Computed values

Calculations on the neutral Pd vacancy (site 1 of 4) in Pt2Pd8Sn (P-1, triclinic) (33-atom supercell, referenced to the pure elements) with SOGGA11 (remark: doubtful: it includes the strain energy of another functional's geometry) yield an E_f of 1.0 eV.
With DFT-r2SCAN, we obtain for a film with its surfaces parallel to the (10-10) planes of YbZnPb (t ≈ 8 Å, outermost Zn atoms replaced with Cd) (remark: doubtful) a density of states within about 0.2 eV of the Fermi energy of 0.554 states/eV per atom.
Calculations on the (001) surface plane of Pt5Pd4 (Immm, orthorhombic) (5.8 Å slab) with DFT-r2SCAN yield a ⟨d_NN⟩ of 2.720 angstrom, a film thickness t from the outermost nuclear positions of 3.940 angstrom and a shortest interatomic distance d_min of 2.698 angstrom.
With DFT-HSE06, we obtain for the (010) surface plane of ordered Cd0.8Zn0.2S (Imm2, orthorhombic) (10.2 Å slab) a surface energy of 0.4 J m-2.